Computed values

Compound, Symmetry, System, Functional, Result
ZrYNaS₄, No. 10, -, hybrid DFT (HSE06), computed Eg (direct) 2.00 eV
Ga₄GeSb₂Se, No. 82, -, hybrid DFT (HSE06), computed band gap 0.8 eV
TbFeAl4, Pmma, -, DFT (r2SCAN), mean atomic volume 17 Å^3/atom
Ga₁₁ZnZrHf₃, No. 99, -, DFT (r2SCAN), ΔHf -0.4 eV per atom
Au₈Nb, No. 139, (110) slab, DFT (r2SCAN), surface energy 0.9 J/m^2
TlCu(CO3)(OH), P63/m, -, hybrid DFT (HSE06), computed Eg (direct) 4.28 eV
AlCdSbS, No. 160, (01-18) slab, r²SCAN+rVV10, surface energy 0.7 J/m^2
chalcopyrite InAgS₂, No. 122, -, DFT (r2SCAN), electronic dielectric permittivity εel (r2SCAN meta-GGA) 6.61